DFT results

With r2SCANh, we obtain for double perovskite Ba₂InSbO₆ a volume of 14 Å³ per atom.

Calculations on Bi₃TeS₂ (P3̄m1) with r2SCAN+D4 yield a shear modulus of 17 GPa and a Young's modulus of 43 GPa.

With Boltzmann equation in the hybrid HSE06, we obtain for MnZr2Se4 (C2/m) (remark: without scattering by electrons or spins, k-mesh untested; metallic, and in good metals electrons carry most of the heat; the lattice part leaves out scattering by electrons, so may be too high) a ratio of the best direction's lattice thermal conductivity to the worst's at 300 K by the Boltzmann equation in HSE06 of 1.67, a lattice thermal conductivity in its worst direction at 300 K by the Boltzmann equation in HSE06 of 1.55 W/(m K) and a mean lattice thermal conductivity in HSE06 at 300 K of 1.94 W/(m K).

With r2SCAN, we obtain for HfZrO₄ (P2₁) an electronic permittivity of 4.87, a lowest optical vibration at Γ of 123 cm⁻¹, a highest vibration at Γ, with the longitudinal shift of 790 cm⁻¹ and a mean frequency of the polar vibrations of 230 cm⁻¹.

With HSE06, we obtain for Mg2HgCdSe4 (I-4) a calculated band gap of 2.1 eV.

Calculations on TaVW (P4/nmm) with r2SCAN yield a formation energy of 0.0 eV per atom.

Calculations on CaLaZn₁₀ (Pmmm) with r2SCAN yield a bulk modulus of 77 GPa.

Calculations on CaNi₄B (P6/mmm) with r2SCAN yield a spin polarisation of the current, negative for the minority spin of 0.00 %, a lowest plasma frequency of any direction of 3.11 eV, a highest plasma frequency of any direction of 3.26 eV, a resistivity times mean free path of 17.2 10⁻¹⁶ Ω m², a resistivity times mean free path, along the best axis of 17.0 10⁻¹⁶ Ω m² and a resistivity times mean free path, along the worst axis of 17.5 10⁻¹⁶ Ω m².

With r2SCAN, intrinsic part, bands filled at 300 K, we obtain for AcPtAl (Pnma) a spin Hall conductivity in r2SCAN of 658 ħ/e S/cm and a spin Hall conductivity in r2SCAN with the spin along its own flow of 382 ħ/e S/cm.

Calculations on spinel Ni₂CoO₄ (Fd3̄m) with r2SCAN yield a shear modulus of 72 GPa and a Young's modulus of 195 GPa.

Calculations on Ti₅VC₅ (C2/m) with r2SCAN yield a formation energy of -0.9 eV per atom.

Calculations on BaZnMoF₇ (P2₁/c) with HSE06 yield a calculated band gap of 4.5 eV.

With r2SCAN, we obtain for L12 Ti₃Al a largest atomic moment of 0.45 μB, a magnetisation of 0.00 T, a size of the spin polarisation at Fermi level of 0.00 % and a lead of parallel spins over the best other order of -5 meV per magnetic atom.

Calculations on double perovskite Ba₂MnMoO₆ with r2SCAN yield a bulk modulus of 134 GPa.

With HSE06, we obtain for MgAl₂SiN₄ (Pmn2₁) a formation energy of -1.4 eV per atom.

With B3LYP, we obtain for PbTi₂O₆ (P3̄1m) (remark: without LO-TO splitting) a highest zone-center phonon of 686 cm⁻¹.